Crystal, System, Functional, Remark, "Core-level C 1s binding-energy shift relative to C bonded to 3 H and N in gaseous Hf(NEtMe)4, a mean over 4 such atoms [eV]"
amorphous SiO2 with 4.1 OH per nm², "C atom (in C9H24HfN3; bonded to 3 H and N; one of 3 alike) of the adsorbed product of the step O-H* + Hf(NEtMe)4 → O-Hf(NEtMe)3* + HNEtMe, coverage 0.69 per nm²", PBEsol ΔSCF on r2SCAN+rVV10 geometries, "not checked against measurements; one small patch, and a learned potential made the glass; the surface is metastable, as it has a lower form; the product may have lower forms", 0.30